First-principles data

Zr3GaO (zirconium gallium oxide) (Cmcm) was studied in DFT (r2SCAN), where its London penetration depth without defects equals 70 nm, its coherence length without defects in r2SCAN, with any correction for spin-orbit coupling equals 434 nm, its product of λ and the phonons' mean square energy in r2SCAN, with any correction for spin-orbit coupling equals 252 meV² and its logarithmic mean energy of the phonons that couple in r2SCAN, with any correction for spin-orbit coupling equals 19.1 meV.